LDA predicts that Sc₂O₃ (scandium sesquioxide) (space group C2/m) has a ΔEf of -3.89 eV/atom. In the lab, Sc2O3 (Ia-3) shows a formation enthalpy of -1918.8 kJ/mol (298 K).